| formula | space group | method | result |
|---|---|---|---|
| monoclinic K$_{2}$ErYTe$_{4}$ | #10 | r²SCAN+rVV10 | a-axis hole effective mass 0.37 m_0; hole effective mass along the b axis 0.37 m_0; m$_{h}$* (⊥ ab plane) 2.3 m_0 |
| trigonal Ho$_{2}$O$_{2}$(CN$_{2}$) | #164 | r2SCAN | hole effective mass in the ab plane 2.7 m_0; hole eff. mass (c direction) 3.5 m_0 |
| triclinic C$_{13}$H$_{10}$ClFO$_{3}$S$_{2}$ | #2 | r²SCAN+rVV10 | hole effective mass m$_{h}$* at 4° from [010] 4.4 m_0; m$_{h}$* (17° from a) 27 m_0; m* of holes at 10° from the normal to (001) 35 m_0 |
| rhombohedral Li$_{8}$ZrO$_{6}$ | #148 | r2SCAN | hole effective mass in the ab plane 4.2 m_0; hole eff. mass (c direction) 2.0 m_0 |
| triclinic C$_{14}$H$_{11}$ClN$_{2}$OS | #2 | r²SCAN+rVV10 | a-axis hole effective mass 3.1 m_0 |
| monoclinic AgMn$_{5}$Cl$_{12}$ | #12 | r²SCAN+U+rVV10 | a-axis hole effective mass 5.5 m_0; hole effective mass along the b axis 6.0 m_0 |
| C16H32In2N4 | P-1 | r²SCAN+rVV10 | hole effective mass m$_{h}$* at 6° from [010] 1.5 m_0; m$_{h}$ at 7° to the (100) plane normal 2.5 m_0 |
| triclinic K$_{2}$VS$_{3}$ | #2 | r²SCAN+rVV10 | m$_{h}$* (3° from a) 2.7 m_0; hole effective mass along a direction 18° from [01$\bar{1}$] 18 m_0; hole effective mass along a direction 10° from [1$\bar{1}$$\bar{1}$] 25 m_0 |
| Na3OsN3 | Cmcm | r2SCAN | hole eff. mass (c direction) 3.8 m_0; a-axis hole effective mass 7.8 m_0; hole effective mass along the b axis 17 m_0 |
| Cs3Tl3SrBr8 | R-3m | r²SCAN+rVV10 | hole effective mass in the ab plane 1.5 m_0; hole eff. mass (c direction) 2.9 m_0 |
| orthorhombic SrY$_{2}$TiN$_{4}$ | #63 | r2SCAN | hole eff. mass (c direction) 0.56 m_0; hole effective mass along the b axis 0.77 m_0; a-axis hole effective mass 1.6 m_0 |
| monoclinic C$_{7}$H$_{10}$F$_{6}$O$_{4}$ | #15 | r²SCAN+rVV10 | m$_{h}$* (3° from a) 4.4 m_0; hole effective mass along the b axis 11 m_0; m* of holes at 3° from the normal to (001) 33 m_0 |
| Li4RhZrO6 | C2 | r2SCAN | hole effective mass along the b axis 3.5 m_0; m$_{h}$* (8° from a) 4.6 m_0; m* of holes at 8° from the normal to (001) 9.0 m_0 |
| monoclinic C$_{15}$H$_{10}$KNO$_{5}$ | #4 | r²SCAN+rVV10 | hole effective mass along the b axis 3.0 m_0; [10$\bar{1}$] hole mass 10 m_0 |
| trigonal CaZn$_{2}$(BO$_{3}$)$_{2}$ | #147 | r²SCAN+rVV10 | hole effective mass in the ab plane 2.5 m_0; hole eff. mass (c direction) 46 m_0 |
| tetragonal Cs4InAsCl12 | P4/mmm, tetragonal | r²SCAN+rVV10 | hole effective mass in the ab plane 1.7 m_0 |
| tetragonal Cm$_{2}$PoO$_{2}$ | #139 | r2SCAN | hole effective mass in the ab plane 0.31 m_0 |
| monoclinic CsAc$_{2}$(IO$_{6}$)(O$_{2}$) | #10 | r2SCAN | hole effective mass along the b axis 1.2 m_0; a-axis hole effective mass 2.2 m_0 |
| monoclinic C$_{10}$H$_{18}$O$_{6}$ | #14 | r²SCAN+rVV10 | m$_{h}$* (27° from a) 6.4 m_0; hole effective mass along the b axis 8.0 m_0; hole effective mass along a direction 8° from [10$\bar{1}$] 16 m_0 |
| La3MnInS7 | P63 | r2SCAN | hole effective mass in the ab plane 3.5 m_0; hole eff. mass (c direction) 3.2 m_0 |
| orthorhombic Bi$_{2}$BrF$_{5}$ | #71 | r2SCAN | hole effective mass along the b axis 4.7 m_0; hole eff. mass (c direction) 8.2 m_0; a-axis hole effective mass 9.6 m_0 |
| α-Cu2P2O7 | C2/c | r2SCAN | m$_{h}$* (4° from a) 5.4 m_0; m* of holes at 4° from the normal to (001) 36 m_0; hole effective mass along the b axis 48 m_0 |
| rhombohedral Cs$_{4}$Rb$_{3}$KH$_{8}$ | #166 | r²SCAN+rVV10 | hole effective mass in the ab plane 1.1 m_0; hole eff. mass (c direction) 0.87 m_0 |
| trigonal NaPrFeH$_{6}$ | #156 | r2SCAN | hole eff. mass (c direction) 3.3 m_0 |
| Mg2ZnMoN4 | I-42m | r2SCAN | hole effective mass in the ab plane 1.2 m_0; hole eff. mass (c direction) 1.8 m_0 |
| monoclinic KSb$_{2}$ | #12 | r²SCAN+rVV10 | hole effective mass along the b axis 0.32 m_0; m$_{h}$* (15° from a) 0.60 m_0; m* of holes at 15° from the normal to (001) 1.5 m_0 |
| triclinic C$_{23}$H$_{18}$Ag$_{2}$N$_{12}$ | #1 | r²SCAN+rVV10 | hole effective mass m$_{h}$* at 13° from [010] 3.7 m_0; m$_{h}$ at 14° to the (100) plane normal 18 m_0; m$_{h}$* (⊥ ab plane) 42 m_0 |
| monoclinic RbPaI$_{6}$ | #12 | r²SCAN+rVV10 | hole effective mass along the b axis 0.64 m_0; hole effective mass along a direction 5° from [10$\bar{1}$] 1.3 m_0; hole effective mass along a direction 18° from [101] 3.3 m_0 |
| Ag2HfF8 | P-3m1 | r2SCAN | hole effective mass in the ab plane 22 m_0; hole eff. mass (c direction) 0.21 m_0 |
| triclinic GdTa$_{3}$O$_{9}$ | #2 | r2SCAN | hole effective mass along a direction 16° from [110] 3.4 m_0; hole effective mass along a direction 5° from [10$\bar{1}$] 6.0 m_0; m$_{h}$ at 31° to the (100) plane normal 8.7 m_0 |
| orthorhombic LaY$_{7}$O$_{12}$ | #24 | r2SCAN | hole effective mass along the b axis 3.3 m_0; a-axis hole effective mass 5.1 m_0; hole eff. mass (c direction) 6.7 m_0 |
| orthorhombic Bi$_{2}$Se$_{2}$S | #71 | r²SCAN+rVV10 | hole effective mass along the b axis 0.083 m_0; hole eff. mass (c direction) 0.55 m_0; a-axis hole effective mass 0.99 m_0 |